DFT results

Compound; Case; Theory; Remark; q for E_VBM ≤ E_F ≤ E_CBM in a-InGa₃Zn₂O₈ [e]
Al-on-Ga substitutional defect near the amorphous Al₂O₃/amorphous InGa₃Zn₂O₈ heterointerface; 2.1 Å into the amorphous InGa3Zn2O8 from interface 1, at a site bonded to 4 O; DFT-r2SCAN; "one site in one model; shallow levels aren't counted"; 0.00